DFT results

## hexagonal ErScIn in P63/mmc
r2SCAN meta-GGA results
B_0: 65 GPa

## tetragonal PrPd2As2 in I4/mmm
r2SCAN meta-GGA results
B_0: 114 GPa

## BaTi2O5 in C2
r2SCAN meta-GGA results
B_0: 132 GPa

## rocksalt TiN in Fm-3m
DFT (PBEsol) results
B_0: 302 GPa
observed: bulk modulus 325 GPa (cubic)